First-principles data

Fe2PtPdNi4 [Amm2], -1.5% uniaxial strain along [001]
functional: PBEsol
length of lattice vector a: 3.633 angstrom
cell parameter along the b axis: 7.261 angstrom
c lattice constant: 7.186 angstrom
density: 11.35 g/cc
average nearest-neighbor distance ⟨d<sub>NN</sub>⟩: 2.472 angstrom
shortest Fe nearest-neighbour distance: 2.451 angstrom

Si<sub>3</sub>GeSn<sub>2</sub> [Imm2], -2% (001) biaxial strain
functional: PBE
atomic volume: 25.1 Å³ per atom

Cd<sub>4</sub>Se<sub>3</sub>S [Pm-3m], -1% (001) biaxial strain
functional: PBEsol
density: 7.003 g/cc
average nearest-neighbor distance ⟨d<sub>NN</sub>⟩: 2.756 angstrom
shortest Cd nearest-neighbour distance: 2.756 angstrom
longest Cd–X distance (X = first-shell neighbor): 2.805 angstrom
strain component in the direction normal to (001): 0.774 %

WC-type NbN [P-6m2]
functional: r2SCAN
density of electronic states g(E) within roughly 0.2 eV on either side of the Fermi level: 0.085 states/eV per atom
E − E<sub>WZ</sub>: -430.6 meV atom⁻¹

GeSi3O8 [C2], -1% uniaxial strain along [010]
functional: PBEsol
calculated VBM–CBM gap: 4.77 eV

Ta3VO10 [Pm], +1.5% biaxial strain in the (001) plane
functional: r2SCAN
calculated VBM–CBM gap: 1.74 eV

Ge<sub>3</sub>Si<sub>5</sub> [Pmm2], +1% (001) biaxial strain
functional: Tersoff (force field)
min. optical phonon freq. at Γ (imag. as negative): 117.6 1/cm

Al<sub>4</sub>As<sub>3</sub>Sb [R3m], +1.2% (10-10) biaxial strain
functional: LDA
calculated VBM–CBM gap: 0.47 eV

scandium aluminate (ScAlO<sub>3</sub>) [R3c]
functional: MACE-MPA-0 (machine-learned potential)
remark: without LO-TO splitting
highest optical phonon frequency at Γ: 694 1/cm

BaSrZr2O6 [P4/mmm], P4/mmm order with 67% unlike pairs
functional: PBE
remark: doubtful: the cells may differ in a second way, such as a distortion that only some of them made, so their differences needn't come from the stated change
ΔE vs. Imm2 order: 11.97 meV atom⁻¹

germanium selenide (GeSe), 2D sheet
functional: PBE
m<sub>h</sub>* (harmonic average over directions): 0.287 m₀

MoSnTe<sub>4</sub> [P2/m]
functional: rev-vdW-DF2
average distance from the Mo site to its 6 nearest neighbors: 2.738 angstrom